First-principles data

When ordered Sr0.5Ca1.5Ag3Ga [#160] is calculated with r²SCAN+SOC, the formation energy is -0.30 eV/atom. We ran DFT (LDA) on Cr3Si-type PtTi3 (+2% equibiaxial strain in (111), other strain components zero) and found that its density of states within about 0.2 eV of the Fermi level is 1.247 states/eV per atom, its energy relative to the unstrained cell is 13.92 meV/atom and its mean in-plane stress, positive in tension is 7.335 GPa.